Simulation summary

URh6Pb (space group P4/mmm) | r2SCAN meta-GGA | Pb 6s electron count per atom (filled states) 1.5 | DOS-weighted average of E − EF over occupied Pb 6s states -9.17 eV | Pb 6p electron count per atom (filled states) 2.4 | DOS-weighted average of E − EF over occupied Pb 6p states -4.17 eV
Y8Ge5As (space group I-4) | r2SCAN meta-GGA | Y 4d electron count per atom (filled states) 2.0 | DOS-weighted average of E − EF over occupied Y 4d states -2.53 eV | Ge 4s electron count per atom (filled states) 1.4 | DOS-weighted average of E − EF over occupied Ge 4s states -8.50 eV | Ge 4p electron count per atom (filled states) 3.2 | DOS-weighted average of E − EF over occupied Ge 4p states -2.22 eV